Task: estimate the DFT (PBEsol) result for the (110) surface of NiSi2 in Fm-3m (9.6 Å film).
Answer: E_vac − E_F 4.8 eV
Measurements on NiSi2 (Fm-3m) find a work function of 5.03 eV.

Task: estimate the DFT (PBEsol) result for an ordered W0.5Mo0.5B(100) slab in I-4m2 (slab thickness = 7.8 Å).
Answer: E_vac − E_F 4.6 eV